| formula | case | functional | remark | free energy of reaction (each gas at 1 bar, with the by-product removed to the gas, 25 °C) [eV] | free energy of reaction (each gas at 1 bar, with the by-product removed to the gas, 400 °C) [eV] | free energy of reaction (each gas at 1 bar, with the by-product removed to the gas, 900 °C) [eV] |
|---|---|---|---|---|---|---|
| a-SiC:H with 42 at.% H (modeled as Si40C44H60) | reaction Si-H + H2S → Si-SH + H2 of one molecule with one Si-H bond, at one Si–H bond of length 1.5 Å chosen for a low saddle-point energy, with nearest neighbours 1 H and 3 C for the attacked atom and 1 Si for the leaving atom | r2SCAN+rVV10 | this method missed its lab check on reaction energies; the glass is a bond-switching model | -0.41 | -0.29 | -0.17 |